When Ca1 Ni1 Ru1 Si2(100) (I-4m2, tetragonal) (slab thickness = 7.9 Å) is calculated with DFT (r2SCAN), the specific surface energy is 1.8 J/m2. When the (110) surface of CaYS2 (P4/mmm) (11.0 Å film) is calculated with DFT (r2SCAN), the specific surface energy is 0.6 J/m2. We ran DFT (PBEsol) on N1 Sn1 Zr3(100) (Cmcm, orthorhombic) (slab thickness = 6.9 Å) and found that its specific surface energy is 2.1 J/m2. When As1 Fe1 Mn2(110) (F-43m, cubic) (slab thickness = 8.0 Å) is calculated with DFT (PBEsol) (remark: doubtful), the specific surface energy is 1.9 J/m2. We ran r2SCAN+D3(BJ)-ATM on O1 Sr2 Te1(110) (Cmcm, orthorhombic) (slab thickness = 12.2 Å) and found that its specific surface energy is 0.8 J/m2. We ran hybrid DFT (HSE06) on a (010) slab of Li2S (lithium sulphide) (Pnma, orthorhombic) (slab thickness = 9.4 Å) and found that its specific surface energy is 0.6 J/m2. We ran DFT (r2SCAN) on Ba3 Ge4(100) (Immm, orthorhombic) (slab thickness = 8.5 Å) and found that its specific surface energy is 0.4 J/m2. When F3 Sn1(001) (Fm-3m, cubic) (slab thickness = 4.3 Å) is calculated with DFT (PBEsol), the specific surface energy is 0.3 J/m2. We ran DFT (PBEsol) on Hf1 Ni1 Pd1(110) (I4mm, tetragonal) (slab thickness = 11.6 Å) and found that its specific surface energy is 1.8 J/m2. When the (11-20) surface of HgAsP (P3m1) (10.5 Å film) is calculated with DFT (PBEsol), the specific surface energy is 0.5 J/m2. When the (001) surface of alpha-TeVO4 (P21/c) (18.1 Å film) is calculated with optPBE-vdW (remark: doubtful: it includes the strain energy of another functional's geometry), the specific surface energy is 0.6 J/m2. When Au2 Cu1 Mg3 Y3(10-10) (P-62m, hexagonal) (slab thickness = 19.6 Å) is calculated with hybrid DFT (HSE06) (remark: doubtful: it includes the strain energy of another functional's geometry), the specific surface energy is 1.3 J/m2. When the (100) surface of HfCoSi (P4/nmm) (5.5 Å film) is calculated with DFT (PBEsol), the specific surface energy is 2.7 J/m2. We ran DFT (r2SCAN) on Co5 Fe1 Pd2(11-20) (P3m1, trigonal) (slab thickness = 6.4 Å) and found that its specific surface energy is 1.9 J/m2. We ran vdW-DF3-opt1 on Pt1 Ta1 Zn2(110) (P4mm, tetragonal) (slab thickness = 4.0 Å) (remark: doubtful: it includes the strain energy of another functional's geometry) and found that its specific surface energy is 1.9 J/m2. When Heusler ZrCu2In(110) (slab thickness = 6.7 Å) is calculated with DFT (r2SCAN), the specific surface energy is 1.6 J/m2. When Ag2 In1 Zr1(110) (Fm-3m, cubic) (slab thickness = 4.7 Å) is calculated with hybrid DFT (HSE06) (remark: doubtful: it includes the strain energy of another functional's geometry), the specific surface energy is 1.1 J/m2. When Al1 B1 Ta1(100) (Cmcm, orthorhombic) (slab thickness = 4.9 Å) is calculated with DFT (r2SCAN), the specific surface energy is 2.9 J/m2. We ran DFT (r2SCAN) on Cr1 H6 K3(110) (Fm-3m, cubic) (slab thickness = 5.9 Å) and found that its specific surface energy is 0.3 J/m2. When the (100) surface of SrZnBiSb (I4/mmm) (11.2 Å film) is calculated with DFT (PBEsol) (remark: doubtful: the cell's symmetry or starting geometry may have kept it from a lower structure), the specific surface energy is 0.7 J/m2. We ran SevenNet-0 (machine-learned potential) on Au1 Pd4 W1(110) (Pmmm, orthorhombic) (slab thickness = 4.5 Å) and found that its specific surface energy is 1.4 J/m2. We ran r2SCAN+SOC on Al5 Hf1 Rh6(010) (Cmmm, orthorhombic) (slab thickness = 12.6 Å) (remark: doubtful: it includes the strain energy of another functional's geometry) and found that its specific surface energy is 1.9 J/m2. We ran DFT (LDA) on P1 Pt1 Y1(11-20) (P-6m2, hexagonal) (slab thickness = 8.2 Å) (remark: doubtful: it includes the strain energy of another functional's geometry) and found that its specific surface energy is 1.7 J/m2. When the (100) surface of Ta2WTiC4 (I-4m2) (6.6 Å film) is calculated with DFT (r2SCAN), the specific surface energy is 1.6 J/m2.